Computed values

r2SCAN+rVV10 run on Al(111)/PbTi3O7(001) interface (remark: this method failed a lab check: work of separation) finished: work of separation = 1.15 J/m²
r2SCAN+rVV10 run on Y5Si3(0001)/Ni2Si(101) interface finished: work of separation = 3.09 J/m², shortest distance across = 2.42 Å, contact potential = -2.60 eV
r2SCAN+rVV10 run on P63/mmc BN(0001) on R-3c Ga2O3(0001) finished: work of separation = 0.55 J/m², shortest distance across = 2.53 Å, interface dipole = -1.44 eV
r2SCAN+rVV10 run on ZrSiO4(110)/LiRhO2(10-14) interface finished: work of separation = 1.04 J/m², shortest distance across = 2.02 Å, interface dipole = 0.83 eV
r2SCAN+rVV10 run on MoSi2(001)/NbO(100) interface finished: work of separation = 3.94 J/m², shortest distance across = 2.44 Å, contact potential = 1.56 eV
r2SCAN+rVV10 run on I4/mcm TlInTe2(110) on P21/c HfO2(11-1) finished: work of separation = 0.47 J/m², shortest distance across = 2.62 Å, interface dipole = -0.43 eV
r2SCAN+rVV10 run on CuAl2(110)/Pb2ZrTiO6(110) [perovskite (100)] interface (remark: this method failed a lab check: work of separation) finished: work of separation = 1.42 J/m²
r2SCAN+rVV10 run on Ru(0001)/NaTaO3(001) interface (remark: this method failed a lab check: a work of adhesion's change between two substrates) finished: work of separation = 1.29 J/m², work of adhesion (at most twice the metal's surface energy) = 1.29 J/m², contact angle = 127 degrees